DFT results

With r²SCAN+D4, we obtain for GeSeS [Pm] (gap: HSE06, wavelength: 589, thickness: 500) a computed E_P at the smallest direct gap of 0.18 eV.

Calculations on M-type lutetium tantalate (gap: HSE06, wavelength: 589, thickness: 500) with r2SCAN yield a computed E_P at the smallest direct gap of 0.00 eV.

With r²SCAN+rVV10, we obtain for GaAlTe2 [Cm] (gap: HSE06, wavelength: 589, thickness: 500) a computed E_P at the smallest direct gap of 0.79 eV.

With r²SCAN+rVV10, we obtain for S2SeZr [P21/m] (gap: HSE06, wavelength: 589, thickness: 500) a computed E_P at the smallest direct gap of 0.00 eV.

With r²SCAN+rVV10, we obtain for AcLuS3 [Cmcm] (gap: HSE06, wavelength: 589, thickness: 500) a computed E_P at the smallest direct gap of 0.01 eV.

With r²SCAN+rVV10, we obtain for BaCu2ThSe4 [C2/m] (gap: HSE06, wavelength: 589, thickness: 500) a computed E_P at the smallest direct gap of 0.00 eV.

Calculations on rhombohedral Sb2Te3 [R-3m] (gap: HSE06, wavelength: 589, thickness: 500) with r²SCAN+D4 yield a computed E_P at the smallest direct gap of 0.60 eV.

With r²SCAN+rVV10, we obtain for SrIn2S4 [Cmcm] (gap: HSE06, wavelength: 589, thickness: 500) a computed E_P at the smallest direct gap of 1.07 eV.

Calculations on CaLu2O4 [Fd-3m] (gap: HSE06, wavelength: 589, thickness: 500) with r2SCAN yield a computed E_P at the smallest direct gap of 5.07 eV.

With r2SCAN, we obtain for F6LuNaTl2 [C2/m] (gap: HSE06, wavelength: 589, thickness: 500) a computed E_P at the smallest direct gap of 2.93 eV.

With r²SCAN+rVV10, we obtain for AgInP2Se6 [P-31c] (gap: G0W0, wavelength: 475, thickness: 500) a computed E_P at the smallest direct gap of 0.00 eV.

With r2SCAN, we obtain for Cu2O2Sr [I41/amd] (gap: HSE06, wavelength: 589, thickness: 500) a computed E_P at the smallest direct gap of 3.58 eV.

Calculations on spinel cadmium indium selenide [Fd-3m] (gap: G0W0, wavelength: 589, thickness: 500) with r²SCAN+rVV10 yield a computed E_P at the smallest direct gap of 0.00 eV.

Calculations on Ba2S4SeV [P-1] (gap: HSE06, wavelength: 589, thickness: 500) with r²SCAN+rVV10 yield a computed E_P at the smallest direct gap of 0.07 eV.

With r²SCAN+rVV10, we obtain for SrPb2(PF6)F5 [P1] (gap: HSE06, wavelength: 589, thickness: 500) a computed E_P at the smallest direct gap of 1.09 eV.

With r²SCAN+rVV10, we obtain for PbICl (lead chloride iodide) [P4/nmm] (gap: HSE06, wavelength: 589, thickness: 500) a computed E_P at the smallest direct gap of 0.00 eV.